crystal  symmetry  system  method  remark  result
chlorine loss from adsorbed SiClI (SiClI* → SiI* + Cl*) on the Si/Ti-terminated C54-TiSi2(131) slab with bulk axes a < b < c  -  -  rev-vdW-DF2  this method missed its lab check; no saddle was found on the path  forward barrier on the proposed reaction coordinate, measured from the adsorbed reactant 0.00 eV
gaseous TiMeF3  -  name: trifluoro(methyl)titanium  binary-encounter-Bethe (BEB) theory on G0W0 levels//ωB97X-D3(BJ)  not checked against measurements  maximum total electron-impact ionization cross section 9.69 Å²; incident electron energy at maximum ionization cross section 102 eV
hydroxylated α-Al2O3(0001), with 15.3 bridging OH per nm²  -  reaction O-H* + O-Zr(NEtMe)3* → (O)2Zr(NEtMe)2* + HNEtMe (later ligand exchange; following O-H* + Zr(NEtMe)4 → O-Zr(NEtMe)3* + HNEtMe; the grafted Zr is bonded to one O and two OH of the surface), 1.37 nm² cell  r²SCAN+rVV10  -  slab HOMO energy vs. vacuum after reaction (any gas-phase product removed) -4.57 eV; E_LUMO of the reacted slab vs. vacuum (any gas-phase product removed) -1.24 eV; change in outward dipole moment per cell from the pre-reaction to the post-reaction surface (any gaseous product removed) 0.16 e Å
solid MnCl2  R-3m  etch reaction MnCl2(s) + en(g) → MnCl2(en)(g) (en = ethylenediamine)  r²SCAN+rVV10  -  overall reaction energy per removed atom 0.35 eV
rhombohedral LaAlO3  -  Al-site Bi  DD-RSH-CAM  spin-orbit coupling matters here, and is left out; r2SCAN misplaces the host's 4f levels; the host's gap may be too wide  charge-state transition level (0/2+) referenced to the VBM 3.75 eV; charge-state transition level (0/2+) under the CBM 2.66 eV
cubic NiSi2  #225  Ru dissolved, rich limits set by the pure elements or spontaneous vacancies, ignoring other compounds  RPBE on r²SCAN geometries  the same calculation in r2SCAN missed its lab check; this route is in doubt  Ni-rich equilibrium activation enthalpy of diffusion via V_Ni, with its most stable site as the zero of energy 5.73 eV; activation energy for Ni-vacancy-mediated diffusion at equilibrium under Si-rich conditions, referenced to the most stable site 4.79 eV
amorphous GaZnO_x (Ga/Zn = 1/1)  -  Zn atom (bonded to 5 O; to 4 O without the defect; 2.74 Å from the defect) at an O vacancy (charge +2; the missing O was bonded to 4 Zn; nearest metals Zn at 2.3 Å, Zn at 2.5 Å, Zn at 2.7 Å, Zn at 2.7 Å and Ga at 3.3 Å)  DFT-r2SCAN  such values missed their lab check; a learned potential made the glass  C_Q(⁶⁷Zn) -29.4 MHz; EFG asymmetry parameter η 0.46
alpha-cristobalite SiO2 (101) surface carrying 4.9 × 10¹⁴ single silanols/cm²  -  band of the Hf-N stretch of N bonded to two C and Hf (mixed with the rock of CH3 bonded to N; 2 modes per cell) at the reacting site after the step Hf-O-H* + Hf(NMe2)4 → Hf-O-Hf(NMe2)3* + HNMe2 (earlier: HfCl4 binds at O-H and loses Cl as HCl, then H2O replaces the grafted group's Cl with OH, releasing HCl (three times)), 1.6 nm² cell  r²SCAN+rVV10  not checked against measurements; the product may have lower forms  infrared intensity per cell for polarization perpendicular to the surface 75 km/mol
cubic GaP  -  O–Zn defect pair (O_P–Zn_Ga), charge -1, spin 1/2, about Cs symmetry, nucleus: Ga with 4 P at 2.36 to 2.37 Å, 3.94 Å from the atom with the most spin  r²SCAN on HSE06 geometries  this charge is never the stable one; the isotropic part lacks core polarization; in a test radical the isotropic part was over 25% off the all-electron value  isotropic hf interaction constant a of ⁶⁹Ga 111 MHz; b(⁶⁹Ga) (axial hf term, A∥ = a + 2b) 5.23 MHz
Co(iPr-amd)2 adsorbed on Co/Si-terminated CoSi(100) precovered with 14.1 Si per nm²  -  1.56 nm² cell, iPr-amd: N,N'-diisopropylacetamidinate  rev-vdW-DF2  this method missed its lab check on clean surfaces  ΔE_ads (negative for stable adsorption) -2.26 eV
4H-SiC  #186  C–P defect pair (C_Si–P_Si), 4H polytype, charge -1, on the Si site with 4 C at 1.88 to 1.89 Å, atom: C with 3 C at 1.60 to 1.61 Å, part of the defect  r²SCAN ΔSCF  such values missed their lab check  C 1s XPS chemical shift vs. the mean of all carbon sites in the defect-free crystal 0.73 eV; C 1s BE shift due to initial-state effects, relative to the pristine bulk value averaged over C sites 1.32 eV; screening contribution to the C 1s binding-energy shift vs. the carbon site average in the pristine crystal -0.59 eV
clean Pt(111)  -  surface Pt atom (bonded to 9 Pt, and to O of the adsorbate; level with the adsorbate-free surface's top heavy atom; one of 2 alike) beside the adsorbed product of the step OMe* → H2C=O* + H* (earlier: OMe is adsorbed alone), coverage 0.94 per nm²  r²SCAN ΔSCF on r²SCAN+rVV10 geometries  the program warned about the relaxation's electronic state; the product may have lower forms  EB(Pt 4f7/2) (EF = 0, calibrated to one experimental line) 71.08 eV; Pt 4f7/2 core-level shift with respect to the substrate line 0.02 eV; initial-state contribution to the Pt 4f7/2 core-level shift relative to the substrate peak -0.05 eV; core-hole screening contribution to the Pt 4f7/2 BE shift relative to the substrate signal 0.07 eV
bare RuAl(110)  -  ordered monolayer of the phosphonic acid C11H25O3P (R-PO(OH)2 → RPO3H* + ½ H2, R = undecyl)  BEEF-vdW on rev-vdW-DF2 geometries  not checked against measurements; r2SCAN+rVV10's magnetism here may be an artefact; a small difference, which magnifies errors  incremental reaction energy per added molecule (3.19 → 3.99 nm⁻², negative if exothermic) -1.4 eV
amorphous-phase Ga2O3  -  O atom (bonded to 3 Ga; 3.60 Å from the defect) at interstitial H (charge -1; as a hydroxyl; nearest metals Ga at 2.3 Å, Ga at 2.5 Å, Ga at 2.7 Å, Ga at 2.8 Å and Ga at 3.0 Å)  DFT-r2SCAN  not checked against measurements; a learned potential made the glass; metals trap two of the electrons; includes a lasting rearrangement of the glass; without the cell's charged background, about 0.2 eV higher per unit of positive charge; with the core hole its sign may differ  initial-state oxygen 1s core-electron binding energy minus its mean value in the film without defects -0.07 eV; initial-state O 1s core-level shift (CLS) from the same atom's binding energy in the pristine structure 0.04 eV
monoclinic ZrO2  P21/c  C on O's site next to Ge on Zr's site, charge -1, spin 1/2, on the O site with 4 Zr at a mean 2.21 Å, about C1 symmetry, nucleus: Zr with 6 O at 2.05 to 2.30 Å and 1 C at 2.37 Å, 2.37 Å from the atom with the most spin  DFT-HSE06  this charge is never the stable one; the isotropic part lacks core polarization  axial hyperfine parameter b of ⁹¹Zr (defined by A∥ = a + 2b) -12.6 MHz
Ta-for-Al substitution at the Σ5 (310)[001] symmetric tilt grain boundary in RhAl of CsCl type  -  one solute atom per 0.84 nm²  RPBE  not checked against measurements  free-surface minus interface segregation energy per solute atom (Rice-Wang, negative = embrittling), with the most stable site on either fracture surface -0.06 eV
Y2O3(111) (bixbyite, hydroxylated, bridging OH: 3.1 nm⁻²)  -  N atom (in C6H18N3Ti; bonded to 2 C and Ti) of the adsorbed product of the step O-H* + Ti(NMe2)4 → O-Ti(NMe2)3* + HNMe2, coverage 0.52 per nm²  r²SCAN+rVV10  the product may have lower forms  minimum N–C bond length 1.44 Å; maximum bond distance r_max(N–C) 1.45 Å; bonded N–Ti distance 1.90 Å; height along the surface normal, measured from the adsorbate-free slab's topmost heavy atom 3.4 Å
gas-phase abstraction MoHCp(CO)3 + NH2 → MoCp(CO)3 + NH3  -  -  r²SCAN-D4//ωB97X-D3(BJ)  the same calculation in ωB97M-V missed its lab check on transition metals' reaction enthalpies  ΔrH(298 K) -149.1 kJ/mol
phosphosilicate glass (P/Si molar ratio 0.125, simulated as Si32P4O74)  -  reaction Si-O + CH3OH → Si-OCH3 + H-O of one molecule with one Si-O bond, mean over 3 typical bonds  PBE0-D3(BJ) on r²SCAN+rVV10 geometries  the same calculation in r2SCAN+rVV10 missed its lab check on reaction energies; the glass is a bond-switching model  ΔrE relative to the infinitely separated molecule and glass, negative if exoergic 0.74 eV
Si0.5Ge0.5(100)(2×1) with two Cl per dimer (one on each atom)  -  etch step (*Si)2(*SiCl)GeCl + HCl(g) → (*Si)(*SiCl)GeCl2 + *SiH (HCl breaking the Ge-Si back bond), at the Ge that starts bonded to Cl at 2.16, Si at 2.40, Si at 2.41 and Si at 2.46 Å, whose 2.41 Å bond breaks, 1.22 nm² cell  transition-state theory on RPBE//r²SCAN+rVV10  r2SCAN+rVV10 missed its lab check on barriers; a lower path may exist; one random arrangement of the alloy  base-10 logarithm of the reaction rate in s⁻¹ per unoccupied site, starting from the gaseous reactant at 1 Torr and 25 °C -37.1; base-10 logarithm of the reaction rate in s⁻¹ per unoccupied site, starting from the gaseous reactant at 1 Torr and 250 °C -19.9; base-10 logarithm of the reaction rate in s⁻¹ per unoccupied site, starting from the gaseous reactant at 1 Torr and 600 °C -10.6
vitreous MgAl2O4  -  reaction Mg-O + HF → Mg-F + H-O of one molecule with one Mg-O bond, lowest found in a search over such bonds  PBE0-D3(BJ) on r²SCAN+rVV10 geometries  barely checked against measurements; a learned potential made the glass; probably about 0.2 eV too low, to judge by coupled cluster on molecules; the search is unsure in glasses with a metal; the molecule may have easier ways to react; the attacked bond doesn't fully break  saddle-point energy (isolated molecule + pristine glass taken as zero) -0.36 eV
InGaZnO4 (R3m) with Pb on 6.25% of the In sites (7.7×10²⁰ cm⁻³)  -  crystal with Ga and Zn in separate layers, periodic array of neutral dopants, at the undoped r2SCAN lattice, no spin-orbit coupling  DFT-r2SCAN  not checked against measurements; its carriers are neither clearly free nor bound  host-core-aligned shift of the valence band maximum (VBM) with doping 0.004 eV; Bloch character retained by the valence band edge 99 %; VBM weight on Pb 0.0 %; exchange splitting of the valence band maximum (minority minus majority spin) 0.004 eV
H3PO4-assisted Si-Ge hydrolysis step in aqueous etching of SiGe (modeled by the SiH(GeH3)(OH)-GeH3 cluster)  -  3 further explicit waters, etchant at 1 mol/L, direct path with no adduct  ωB97M-V/SMD//B3LYP-D4  this method missed its lab check  reactant-complex free energy at 25 °C, referenced to the free reactants 16.9 kJ/mol; ΔG‡(TS1) from separated reactants for Si–O formation, Si–Ge cleavage and H transfer at 25 °C 97.2 kJ/mol; ΔG of the intermediate vs. separated reactants (bond broken, new group bound to the center, 25 °C) 81.6 kJ/mol; G_rel of the 2nd TS (2 H transfers, T = 25 °C, zero at isolated reactants) 83.2 kJ/mol; Gibbs free energy of the product complex relative to the separated reactants at 25 °C -57.8 kJ/mol
F_O in amorphous In-Zn oxide (In:Zn = 2:1)  -  at an O site originally bonded to In at 2.10 Å, In at 2.18 Å, In at 2.26 Å, In at 2.26 Å  DFT-r2SCAN  a learned potential made the glass; not checked against measurements; one site in one model  Fermi level, counted upwards from the conduction band minimum, at which the ion takes two electrons and parts into a neutral O vacancy and a distant ion (charge +1) 1.03 eV